Q: What does optB86b-vdW on r2SCAN geometries give for Pt migration by the vacancy mechanism in W (Pm-3n) (on W's site, paired with a vacancy of W) (remark: the same calculation in r2SCAN missed its lab check on differences between solutes)?
A: The activation energy of diffusion with equilibrium vacancies is 6.62 eV and the activation energy of diffusion at a fixed vacancy concentration is 3.01 eV.

Q: What does PBEsol on r2SCAN geometries give for Bi diffusion by exchange with a vacancy in hexagonal Re (#194) (substituting for Re, as a complex with a vacant Re site) (remark: the same calculation in r2SCAN missed its lab check on differences between solutes)?
A: The activation energy of diffusion with equilibrium vacancies is 4.75 eV and the activation energy of diffusion at a fixed vacancy concentration is 1.26 eV.

Task: estimate the PBEsol on r2SCAN geometries result for Cd diffusion by exchange with a vacancy in cubic Ag (#225) (substituting for Ag, as a complex with a vacant Ag site) (remark: the same calculation in r2SCAN missed its lab check on differences between solutes).
Answer: activation energy of diffusion with equilibrium vacancies 1.69 eV and activation energy of diffusion at a fixed vacancy concentration 0.70 eV

Task: estimate the PBEsol on r2SCAN geometries result for Co migration by the vacancy mechanism in Mo3Si (Pm-3n) (on Mo's site, paired with a vacancy of Mo, rich limits set by the pure elements or spontaneous vacancies, ignoring other compounds) (remark: the same calculation in r2SCAN missed its lab check; an upper bound; diffusion in real samples may be far faster).
Answer: activation energy of diffusion with equilibrium vacancies (Mo-rich) 4.17 eV and activation energy of diffusion with equilibrium vacancies (Si-rich) 3.68 eV

Task: estimate the RPBE on r2SCAN geometries result for La diffusion by exchange with a vacancy in trigonal NTa2 (#162) (substitutional on the Ta site, paired with a Ta vacancy, chemical potentials limited by the elemental phases or spontaneous vacancy formation, competing compounds neglected) (remark: the same calculation in r2SCAN missed its lab check; diffusion in real samples may be far faster).
Answer: activation energy of diffusion with equilibrium vacancies (Ta-rich) 5.43 eV and activation energy of diffusion with equilibrium vacancies (N-rich) 4.25 eV

Q: What does optB86b-vdW on r2SCAN geometries give for Y diffusion by exchange with a vacancy in tetragonal N3Nb4 (#139) (substitutional on the Nb site, paired with a Nb vacancy, chemical potentials limited by the elemental phases or spontaneous vacancy formation, competing compounds neglected) (remark: the same calculation in r2SCAN missed its lab check; diffusion in real samples may be far faster)?
A: The activation energy of diffusion with equilibrium vacancies (Nb-rich) is 5.86 eV and the activation energy of diffusion with equilibrium vacancies (N-rich) is 3.85 eV.

Task: estimate the RPBE on r2SCAN geometries result for In diffusion by exchange with a vacancy in hexagonal C2SiTi3 (#194) (substituting for Si, as a complex with a vacant Si site) (remark: the same calculation in r2SCAN missed its lab check; diffusion in real samples may be far faster).
Answer: activation energy of diffusion with equilibrium vacancies (against bulk Si) 2.86 eV

Task: estimate the PBEsol on r2SCAN geometries result for Cr diffusion by exchange with a vacancy in cubic AlMo3 (#223) (substitutional on the Mo site, paired with a Mo vacancy, chemical potentials limited by the elemental phases or spontaneous vacancy formation, competing compounds neglected) (remark: the same calculation in r2SCAN missed its lab check; an upper bound; diffusion in real samples may be far faster).
Answer: activation energy of diffusion with equilibrium vacancies (Mo-rich) 6.46 eV and activation energy of diffusion with equilibrium vacancies (Al-rich) 6.14 eV

Task: estimate the PBEsol on r2SCAN geometries result for Zn migration by the vacancy mechanism in MoP (P-6m2) (on Mo's site, paired with a vacancy of Mo, rich limits set by the pure elements or spontaneous vacancies, ignoring other compounds) (remark: the same calculation in r2SCAN missed its lab check; a structure wasn't relaxed in its final electronic state; a saddle isn't fully relaxed; diffusion in real samples may be far faster).
Answer: activation energy of diffusion with equilibrium vacancies (Mo-rich) 6.17 eV and activation energy of diffusion with equilibrium vacancies (P-rich) 4.64 eV

Task: estimate the optB86b-vdW on r2SCAN geometries result for Y diffusion by exchange with a vacancy in hexagonal NbSi2 (#180) (substitutional on the Nb site, paired with a Nb vacancy, chemical potentials limited by the elemental phases or spontaneous vacancy formation, competing compounds neglected) (remark: the same calculation in r2SCAN missed its lab check; an upper bound; diffusion in real samples may be far faster).
Answer: activation energy of diffusion with equilibrium vacancies (Nb-rich) 7.99 eV and activation energy of diffusion with equilibrium vacancies (Si-rich) 6.40 eV

Task: estimate the PBEsol on r2SCAN geometries result for Cr diffusion by exchange with a vacancy in trigonal NNb2 (#162) (substitutional on the Nb site, paired with a Nb vacancy, chemical potentials limited by the elemental phases or spontaneous vacancy formation, competing compounds neglected) (remark: the same calculation in r2SCAN missed its lab check; diffusion in real samples may be far faster).
Answer: activation energy of diffusion with equilibrium vacancies (Nb-rich) 6.05 eV and activation energy of diffusion with equilibrium vacancies (N-rich) 4.44 eV

Q: What does r²SCAN give for In diffusion by exchange with a vacancy in cubic CoSi2 (#225) (substitutional on the Si site, paired with a Si vacancy, chemical potentials limited by the elemental phases or spontaneous vacancy formation, competing compounds neglected) (remark: this method missed its lab check; may not be converged with the cell's size; diffusion in real samples may be far faster)?
A: The activation energy of diffusion with equilibrium vacancies (Co-rich) is 2.83 eV and the activation energy of diffusion with equilibrium vacancies (Si-rich) is 3.44 eV.

Task: estimate the r²SCAN result for Sb migration by the vacancy mechanism in IrSi (Pnma) (on Si's site, paired with a vacancy of Si, axes b < a < c, rich limits set by the pure elements or spontaneous vacancies, ignoring other compounds) (remark: this method missed its lab check; an upper bound; diffusion in real samples may be far faster).
Answer: activation energy of diffusion with equilibrium vacancies (Ir-rich) 3.10 eV and activation energy of diffusion with equilibrium vacancies (Si-rich) 4.57 eV

Task: estimate the optB86b-vdW on r2SCAN geometries result for Cd diffusion by exchange with a vacancy in cubic AlNi (#221) (substitutional on the Ni site, paired with a Ni vacancy, chemical potentials limited by the elemental phases or spontaneous vacancy formation, competing compounds neglected) (remark: the same calculation in r2SCAN missed its lab check; an upper bound; diffusion in real samples may be far faster).
Answer: activation energy of diffusion with equilibrium vacancies (Ni-rich) 3.43 eV and activation energy of diffusion with equilibrium vacancies (Al-rich) 2.37 eV

Q: What does PBEsol on r2SCAN geometries give for K diffusion by exchange with a vacancy in tetragonal Si2W (#139) (substitutional on the Si site, paired with a Si vacancy, chemical potentials limited by the elemental phases or spontaneous vacancy formation, competing compounds neglected) (remark: the same calculation in r2SCAN missed its lab check; may not be converged with the cell's size; diffusion in real samples may be far faster)?
A: The activation energy of diffusion with equilibrium vacancies (W-rich) is 1.95 eV and the activation energy of diffusion with equilibrium vacancies (Si-rich) is 2.62 eV.

Task: estimate the optB86b-vdW on r2SCAN geometries result for Ca migration by the vacancy mechanism in HfB2 (P6/mmm) (on Hf's site, paired with a vacancy of Hf, rich limits set by the pure elements or spontaneous vacancies, ignoring other compounds) (remark: the same calculation in r2SCAN missed its lab check; may not be converged with the cell's size; diffusion in real samples may be far faster).
Answer: activation energy of diffusion with equilibrium vacancies (Hf-rich) 11.26 eV and activation energy of diffusion with equilibrium vacancies (B-rich) 8.14 eV

Task: estimate the optB86b-vdW on r2SCAN geometries result for Fe migration by the vacancy mechanism in Pd2Si (P-62m) (on Pd's site, paired with a vacancy of Pd, rich limits set by the pure elements or spontaneous vacancies, ignoring other compounds) (remark: the same calculation in r2SCAN missed its lab check; a lower path may be missing; diffusion in real samples may be far faster).
Answer: activation energy of diffusion with equilibrium vacancies (Pd-rich) 2.57 eV and activation energy of diffusion with equilibrium vacancies (Si-rich) 1.56 eV

Task: estimate the optB86b-vdW on r2SCAN geometries result for Pd migration by the vacancy mechanism in RuSi (Pm-3m) (on Ru's site, paired with a vacancy of Ru, rich limits set by the pure elements or spontaneous vacancies, ignoring other compounds) (remark: the same calculation in r2SCAN missed its lab check; may not be converged with the cell's size; an upper bound; diffusion in real samples may be far faster).
Answer: activation energy of diffusion with equilibrium vacancies (Ru-rich) 4.65 eV and activation energy of diffusion with equilibrium vacancies (Si-rich) 4.05 eV

Q: What does r²SCAN give for Mn migration by the vacancy mechanism in Ni2Al3 (P-3m1) (on Ni's site, paired with a vacancy of Ni, rich limits set by the pure elements or spontaneous vacancies, ignoring other compounds) (remark: this method missed its lab check; the whole cell distorts, so it may depend on the cell's size; diffusion in real samples may be far faster)?
A: The activation energy of diffusion with equilibrium vacancies (Ni-rich) is 4.60 eV and the activation energy of diffusion with equilibrium vacancies (Al-rich) is 3.01 eV.

Q: What does PBEsol on r2SCAN geometries give for Cr diffusion by exchange with a vacancy in hexagonal CMo (#187) (substitutional on the Mo site, paired with a Mo vacancy, chemical potentials limited by the elemental phases or spontaneous vacancy formation, competing compounds neglected) (remark: the same calculation in r2SCAN missed its lab check; diffusion in real samples may be far faster)?
A: The activation energy of diffusion with equilibrium vacancies (Mo-rich) is 9.39 eV and the activation energy of diffusion with equilibrium vacancies (C-rich) is 8.94 eV.

Q: What does RPBE on r2SCAN geometries give for Os diffusion by exchange with a vacancy in cubic Ta (#229) (substituting for Ta, as a complex with a vacant Ta site) (remark: the same calculation in r2SCAN missed its lab check on differences between solutes)?
A: The activation energy of diffusion with equilibrium vacancies is 4.75 eV and the activation energy of diffusion at a fixed vacancy concentration is 1.80 eV.

Q: What does RPBE on r2SCAN geometries give for Mo diffusion by exchange with a vacancy in orthorhombic Si2Ti (#63) (substituting for Ti, with an Ti vacancy partner, cell setting a < c < b, rich conditions bounded by the elemental phases or by spontaneous vacancy formation, other compounds neglected) (remark: the same calculation in r2SCAN missed its lab check; diffusion in real samples may be far faster)?
A: The activation energy of diffusion with equilibrium vacancies (Ti-rich) is 7.08 eV and the activation energy of diffusion with equilibrium vacancies (Si-rich) is 5.70 eV.

Task: estimate the PBEsol on r2SCAN geometries result for Ca migration by the vacancy mechanism in Ni3Si (Pm-3m) (on Ni's site, paired with a vacancy of Ni, rich limits set by the pure elements or spontaneous vacancies, ignoring other compounds) (remark: the same calculation in r2SCAN missed its lab check; diffusion in real samples may be far faster).
Answer: activation energy of diffusion with equilibrium vacancies (Ni-rich) 2.36 eV and activation energy of diffusion with equilibrium vacancies (Si-rich) 1.66 eV

Q: What does optB86b-vdW on r2SCAN geometries give for Ta migration by the vacancy mechanism in WC (P-6m2) (on W's site, paired with a vacancy of W, rich limits set by the pure elements or spontaneous vacancies, ignoring other compounds) (remark: the same calculation in r2SCAN missed its lab check; diffusion in real samples may be far faster)?
A: The activation energy of diffusion with equilibrium vacancies (W-rich) is 10.25 eV and the activation energy of diffusion with equilibrium vacancies (C-rich) is 9.76 eV.

Task: estimate the r²SCAN result for Mo diffusion by exchange with a vacancy in tetragonal Al3Ru2 (#139) (substitutional on the Al site, paired with an Al vacancy, chemical potentials limited by the elemental phases or spontaneous vacancy formation, competing compounds neglected) (remark: this method missed its lab check; diffusion in real samples may be far faster).
Answer: activation energy of diffusion with equilibrium vacancies (Ru-rich) 2.95 eV and activation energy of diffusion with equilibrium vacancies (Al-rich) 4.23 eV

Task: estimate the RPBE on r2SCAN geometries result for Bi migration by the vacancy mechanism in Ni2Si (Pnma) (starting from Bi on Ni's site and a vacancy of Ni, whose lowest pair has Bi moved to Si's site, axes b < a < c, rich limits set by the pure elements or spontaneous vacancies, ignoring other compounds) (remark: the same calculation in r2SCAN missed its lab check; an upper bound; diffusion in real samples may be far faster).
Answer: activation energy of diffusion with equilibrium vacancies (Ni-rich) 1.78 eV and activation energy of diffusion with equilibrium vacancies (Si-rich) 1.01 eV

Task: estimate the r²SCAN result for Au vacancy (v(Au)) diffusion in cubic Au (#225) (host-atom diffusion).
Answer: activation energy of diffusion with equilibrium vacancies 0.94 eV

Task: estimate the r²SCAN result for Re migration by the vacancy mechanism in Al3Sc (Pm-3m) (on Al's site, paired with a vacancy of Al, rich limits set by the pure elements or spontaneous vacancies, ignoring other compounds) (remark: this method missed its lab check; diffusion in real samples may be far faster).
Answer: activation energy of diffusion with equilibrium vacancies (Al-rich) 3.93 eV and activation energy of diffusion with equilibrium vacancies (Sc-rich) 3.28 eV

Q: What does r²SCAN give for Ir migration by the vacancy mechanism in HfC (Fm-3m) (on Hf's site, paired with a vacancy of Hf, rich limits set by the pure elements or spontaneous vacancies, ignoring other compounds) (remark: this method missed its lab check; diffusion in real samples may be far faster)?
A: The activation energy of diffusion with equilibrium vacancies (Hf-rich) is 12.53 eV and the activation energy of diffusion with equilibrium vacancies (C-rich) is 11.09 eV.